Computed values

r2SCAN+rVV10 gives the (100) surface plane of Ga₆SnTe₁₀ [C2] an E_surf of 0.58 J/m².
r²SCAN predicts that the (103) surface plane of Sc₃Sb₂Se [Immm] has an E_surf of 0.52 J/m².
r2SCAN+rVV10 gives the (111) surface plane of HgIn₄Te₃ [P2/c] an E_surf of 0.41 J/m².
r2SCAN+rVV10 gives the (001) surface plane of La₂CuSb₄ [P4̄m2] an E_surf of 0.96 J/m².
r²SCAN gives the (01-12) surface of Tl6WO12 [R-3] an E_surf of 0.69 J/m².
r²SCAN predicts that the (010) surface plane of Sr₇In₃N₂ [Cmmm] has an E_surf of 0.61 J/m².
r²SCAN predicts that the (130) surface plane of NaLu₂F₇ [Cmm2] has an E_surf of 0.56 J/m².
PBEsol predicts that the (201) surface of Ti2Si [I4/mcm] has an E_surf of 2.55 J/m².
r²SCAN gives the (31-1) surface of Y2Zr2N3 [C2/m] an E_surf of 1.30 J/m².
r2SCAN+U predicts that the (0001) surface plane of Cs₄ZnP₂ [R3̄m] has an E_surf of 0.15 J/m².
r2SCAN+rVV10 gives the (11-20) surface of hexagonal antiperovskite Ba3SbN [P63/mmc] an E_surf of 0.70 J/m².
r²SCAN predicts that the (010) surface plane of CaLaCrMoO₆ [Pc] has an E_surf of 1.38 J/m².
r2SCAN+rVV10 gives the (100) surface of RbSbBrF3 [P-1] an E_surf of 0.29 J/m².
r²SCAN gives the (0001) surface plane of Zr₅Si₃N [P6₃/mcm] an E_surf of 2.00 J/m².
r2SCAN+U gives the (100) surface of NaCa3MgFeSi4O14 [P1] (remark: may be polar) an E_surf of 1.06 J/m².
r²SCAN predicts that the (101̄0) surface plane of TbCd₃ [P6₃/mmc] has an E_surf of 0.82 J/m².